vdW-DF3-opt2 run on Ga3Al2N2P3(100) (I-4m2), d_slab = 3.6 Å (remark: doubtful: it includes the strain energy of another functional's geometry) finished: surface energy = 0.81 J/m2
DFT-PBEsol run on Rb5H3Cl2(100) (C2/m), d_slab = 6.2 Å finished: surface energy = 0.29 J/m2
DFT-PBEsol run on MgZnHg2STe3 (Pm) finished: average volume per atom = 29.9 Å³ per atom
DFT-r2SCAN run on NiGe4(101) (P4/nbm), d_slab = 5.7 Å (remark: doubtful) finished: surface energy = 0.71 J/m2
DFT-PBEsol run on AgSbSe3 (C2/m) finished: ΔEf = -0.11 eV per atom
DFT-HSE06 run on Ag2Te3(010) (Immm), d_slab = 8.7 Å (remark: doubtful) finished: work function Φ = 3.85 eV
optB88-vdW run on In2B2As3Sb(010) (Cm), d_slab = 5.6 Å finished: work function Φ = 4.94 eV
optB88-vdW run on In6AlSb7 (P1), neutral vacancy on the In sublattice (site 2 of 6), supercell size: 28 atoms, reference: pure elements (remark: doubtful) finished: formation energy = 2.11 eV
DFT-PBEsol run on Sc6IrCo5(010) (Cmmm), d_slab = 13.1 Å finished: surface energy = 1.96 J/m2
DFT-PBEsol run on Ta2Fe3Co(10-10) (P6_3/mmc), d_slab = 8.1 Å finished: work function Φ = 4.36 eV
r²SCAN+D3(BJ)-ATM run on Pd2P (Fm-3m) finished: DOS within ~0.2 eV of EF = 0.627 states/eV per atom, ⟨vF⟩ = 6.271 10⁵ m/s
TM run on lithium niobate (Pm) finished: computed largest gap near EF = 2.036 eV, computed ε(lowest unoccupied) − ε(highest occupied) = 2.036 eV [lab value: LiNbO3 (R3c): optical gap 3.8 eV (single crystal, approximate, absorption edge at 330 nm)]
DFT-r2SCAN run on YCo3Cu2 (P6/mmm), neutral vacancy on the Cu sublattice, 36-atom supercell finished: DOS within ~0.4 eV of EF = 0.658 states/eV per atom, DOS spin polarization near EF = -42.14 %, total spin moment per cell = 26.22 μ_B, maximum atom-resolved spin moment = 1.744 μ_B
LDA (VWN) run on Nb3Te2 (I4/mmm), two-dimensional (2D) nanosheet, 2 monolayers finished: DOS within ~0.2 eV of EF = 0.498 states/eV per atom
DFT-r2SCAN run on SrMgPd4Sn2(11-20) (R-3m), d_slab = 4.5 Å finished: surface energy = 0.93 J/m2
WC run on Ga2Al3N5 (Imm2) finished: reciprocal of the direction-averaged inverse hole effective mass = 0.887 m_e
r²SCAN+SOC run on Mg2Nb2O7 (C2/m) finished: computed VBM–CBM gap = 4.04 eV
MACE-MPA-0 (machine-learned potential) run on Ti3Au5(110) (P4/mmm), d_slab = 4.8 Å finished: surface energy = 1.00 J/m2
DFT-r2SCAN run on La2Ni3IrSn4 (P-4m2), neutral vacancy on the La sublattice, 30-atom supercell finished: DOS within ~0.4 eV of EF = 0.627 states/eV per atom
PBEsol+DMFT run on InMnVF6 (P312) finished: largest long-lived d-shell local moment in the paramagnetic state = 4.914 μ_B, instantaneous d-shell moment (maximum over sites) = 4.923 μ_B
DFT-HSE06 run on Ga2GeSe (I-42d), (110) surface, 4.0 Å film finished: computed VBM–CBM gap = 1.99 eV
DFT-r2SCAN run on 3R-copper gallium oxide, Na replacing Ga, doped with 14.3% sodium finished: unit-cell edge length a = 3.005 Å, length of lattice vector c = 17.05 Å, average nearest-neighbor distance at the 6-coordinate dopant site = 2.217 Å, relative change in mean atomic volume = 2.061 %
DFT (LDA) run on Ba3Ag4Sn2(010) (C2/m), d_slab = 9.6 Å finished: work function Φ = 3.01 eV
WC run on ZrTiGe2O8 (I-4) (remark: doubtful: it includes the strain energy of another functional's geometry) finished: enthalpy of mixing ΔH_mix from the I41/a end members ZrGeO4 and TiGeO4 = 15.17 meV/atom